{"formula": "alpha-diiron trioxide", "case": "gap: G0W0, wavelength: 193, period: 100, width: 30, height: 150", "xc": "Meep, on r2SCAN with the gap of VASP's G0W0@r2SCAN", "extinction ratio of the wire-grid polariser at a wavelength of 193 nm [dB]": 20.0, "wire-grid transmittance T at λ = 193 nm [%]": 27}
{"formula": "CoRuSi2", "sg": "R3", "xc": "Meep, on r2SCAN", "extinction ratio of the wire-grid polariser at a wavelength of 193 nm [dB]": 28.7, "wire-grid transmittance T at λ = 193 nm [%]": 30}
{"formula": "neodymium oxytungstate", "sg": "P2_12_12_1", "xc": "Meep, on r2SCAN+U with the gap of HSE06", "extinction ratio of the wire-grid polariser at a wavelength of 193 nm [dB]": 38.8, "wire-grid transmittance T at λ = 193 nm [%]": 28}
{"formula": "CaY4ReIr2AlH24", "sg": "R3m", "xc": "Meep, on r2SCAN with the gap of HSE06", "extinction ratio of the wire-grid polariser at a wavelength of 193 nm [dB]": 37.2, "wire-grid transmittance T at λ = 193 nm [%]": 24}